Computed values

Compound  Symmetry  System  Theory  Remark  Result
monoclinic Bi4O4SeTe  C2/m, no. 12  +3% uniaxial strain along [001]  PBE  -  strain energy per atom 5.196 meV/atom; applied uniaxial stress (σ > 0 for tension) 2.854 GPa
monoclinic BiSbSe2Te  C2/m, no. 12  -1% uniaxial strain along [001]  PBE+D3(BJ)  -  strain energy per atom 0.514 meV/atom; applied uniaxial stress (σ > 0 for tension) -0.561 GPa
rhombohedral AgCrSeTe  R3m, no. 160  +3% biaxial strain in the (0001) plane, other dimensions held  SevenNet-0 (machine-learned potential)  -  strain energy per atom 13.90 meV/atom; direction-averaged in-plane stress σip (positive for tension) 2.943 GPa
orthorhombic ordered Sc0.8In0.2N  Immm, no. 71  +0.8% biaxial strain in the (010) plane  LDA  -  strain energy per atom 1.990 meV/atom; direction-averaged in-plane stress σip (positive for tension) 3.444 GPa
rhombohedral magnesium zinc oxide MgZn5O6  R3, no. 146  -1% biaxial strain in the (0001) plane  rigid-ion Morse (force field)  -  strain energy per atom 1.350 meV/atom; direction-averaged in-plane stress σip (positive for tension) -1.881 GPa
orthorhombic ordered Sn0.4Si0.1Ge0.5  Imm2, no. 44  +1.5% uniaxial strain along [010]  GFN1-xTB (tight binding)  -  strain energy per atom 0.986 meV/atom; applied uniaxial stress (σ > 0 for tension) 0.702 GPa
tetragonal MgCd4Se2Te3  I-4m2, no. 119  +0.75% uniaxial strain along [110]  PET-OMAD-S (machine-learned potential)  -  strain energy per atom 0.148 meV/atom; applied uniaxial stress (σ > 0 for tension) 0.198 GPa
monoclinic lutetium aluminum niobium oxide Lu4AlNbO10  Cc, no. 9  -3.6% biaxial strain in the (100) plane, other dimensions held  SevenNet-l3i5 (machine-learned potential)  -  strain energy per atom 13.83 meV/atom; direction-averaged in-plane stress σip (positive for tension) -2.030 GPa
monoclinic FeTeS  P21/c, no. 14  +2% uniaxial strain along [010]  PET-OMAD-S (machine-learned potential)  -  strain energy per atom 3.901 meV/atom; applied uniaxial stress (σ > 0 for tension) 3.628 GPa
WMoS2Se2  -  sheet, +1.5% biaxial strain in its plane  SevenNet-l3i5+D3(BJ) (machine-learned potential)  -  strain energy per atom 5.804 meV/atom; mean in-plane 2D stress (positive = tensile) 2.015 N/m
cubic magnesium osmium hydride Mg2OsH6  Fm-3m, no. 225  +2% biaxial strain in the (111) plane  optB88-vdW  -  strain energy per atom 3.297 meV/atom; direction-averaged in-plane stress σip (positive for tension) 3.144 GPa
tetragonal ordered Sn0.2Si0.8C  I-4m2, no. 119  +0.75% biaxial strain in the (100) plane  PBE  -  strain energy per atom 1.846 meV/atom; direction-averaged in-plane stress σip (positive for tension) 3.481 GPa
trigonal ordered Ge0.25Si0.75  P3m1, no. 156  +2% biaxial strain in the (10-10) plane, other dimensions held  LDA  -  strain energy per atom 11.20 meV/atom; direction-averaged in-plane stress σip (positive for tension) 4.278 GPa
8H-ZnS  P63mc, no. 186  +1% biaxial strain in the (0001) plane  Stillinger-Weber (force field)  -  strain energy per atom 1.154 meV/atom; direction-averaged in-plane stress σip (positive for tension) 0.923 GPa
cubic BaZrO3  -  +2.4% biaxial strain in the (110) plane  CHGNet 0.3.0 (machine-learned potential)  -  strain energy per atom 13.30 meV/atom; direction-averaged in-plane stress σip (positive for tension) 5.565 GPa
brookite TiO2  -  +2.4% biaxial strain in the (001) plane, other dimensions held  PBEsol  doubtful  strain energy per atom 16.37 meV/atom
CdZnO2  Cm  +1.12% shear strain between [010] and [100]  r²SCAN  -  strain energy per atom 0.115 meV/atom; stress in shear 0.246 GPa
wurtzite AlP  -  +2% biaxial strain in the (0001) plane  r²SCAN  -  strain energy per atom 10.13 meV/atom; direction-averaged in-plane stress σip (positive for tension) 3.883 GPa
orthorhombic lead zirconium titanium oxide Pb2ZrTiO6  Pmm2, no. 25  +1% biaxial strain in the (010) plane  LDA  -  strain energy per atom 1.728 meV/atom; direction-averaged in-plane stress σip (positive for tension) 2.047 GPa
monoclinic Sn2GeSi3N8  Pm, no. 6  +0.75% shear strain between [010] and [100]  PBE  -  strain energy per atom 0.108 meV/atom; stress in shear 0.339 GPa
rhombohedral BaTiO3  R3m  -2.4% uniaxial strain along [1-100]  rigid-ion Morse (force field)  doubtful  strain energy per atom 5.827 meV/atom; applied uniaxial stress (σ > 0 for tension) -6.061 GPa
monoclinic ordered Ge1.5Si1.5N4  Pm, no. 6  -1.5% biaxial strain in the (100) plane  PET-OMat-S (machine-learned potential)  -  strain energy per atom 6.235 meV/atom; direction-averaged in-plane stress σip (positive for tension) -5.801 GPa
tetragonal ordered AlP0.75As0.25  I-42m, no. 121  -1% biaxial strain in the (001) plane  GFN1-xTB (tight binding)  -  strain energy per atom 1.341 meV/atom; direction-averaged in-plane stress σip (positive for tension) -1.014 GPa
CuSbPCl  P3m1  -2.25% biaxial strain in the (0001) plane, other dimensions held  LDA  -  strain energy per atom 9.476 meV/atom; direction-averaged in-plane stress σip (positive for tension) -3.429 GPa
zinc-blende ZnSe  -  -1.5% biaxial strain in the (001) plane  Stillinger-Weber (force field)  -  strain energy per atom 2.924 meV/atom; direction-averaged in-plane stress σip (positive for tension) -1.386 GPa
trigonal cadmium zinc sulfide CdZn2S3  P3m1, no. 156  +1.5% uniaxial strain along [11-20]  PBE  -  strain energy per atom 0.901 meV/atom; applied uniaxial stress (σ > 0 for tension) 0.986 GPa
monoclinic PtPdGeSi  Pm, no. 6  +0.8% uniaxial strain along [100]  PET-OMat-S (machine-learned potential)  -  strain energy per atom 0.337 meV/atom; applied uniaxial stress (σ > 0 for tension) 0.791 GPa
Ruddlesden-Popper Ba2PbO4  -  +3.6% shear strain between [001] and [110]  PBE  -  strain energy per atom 2.823 meV/atom; stress in shear 1.374 GPa
MgSnSeTe  P4/mmm  -0.75% uniaxial strain along [110]  PBE  -  strain energy per atom 0.574 meV/atom; applied uniaxial stress (σ > 0 for tension) -0.806 GPa
Sn2HfTiO6  Amm2  +2.4% uniaxial strain along [001], other dimensions held  PET-MAD-S 1.6 (machine-learned potential)  -  strain energy per atom 3.169 meV/atom; applied uniaxial stress (σ > 0 for tension) 3.039 GPa
monoclinic zinc tin fluoride ZnSnF6  Pm, no. 6  -1.5% biaxial strain in the (100) plane  PET-OMAD-S (machine-learned potential)  -  strain energy per atom 2.383 meV/atom; direction-averaged in-plane stress σip (positive for tension) -1.967 GPa
ordered WS0.5Se1.5  -  freestanding sheet, +0.5% biaxial strain in its plane  GFN1-xTB (tight binding)  -  strain energy per atom 0.642 meV/atom; mean in-plane 2D stress (positive = tensile) 0.685 N/m